[the study of doping limits (r2SCAN+rVV10, against HSE06's band edges)] In7AlAs8 in F-43m: p-type doping limit above the VBM = -0.44 eV, n-type doping limit below the conduction band minimum = -0.97 eV
[the study of doping limits (r2SCAN, against HSE06's band edges)] hexagonal delafossite copper scandium oxide: p-type doping limit above the VBM = -0.49 eV, n-type doping limit below the conduction band minimum = 1.76 eV
[the study of doping limits (r2SCAN+rVV10, against HSE06's band edges)] tetragonal GeSi4C5 in I-4, no. 82: p-type doping limit above the VBM = -0.48 eV, n-type doping limit below the conduction band minimum = -1.76 eV, higher of the two doping limits, each measured into the gap from its band edge = -0.48 eV
[the study of doping limits (r2SCAN, against HSE06's band edges)] orthorhombic Ca3In2P4 in Pnnm, no. 58: p-type doping limit above the VBM = -0.36 eV, n-type doping limit below the conduction band minimum = 0.00 eV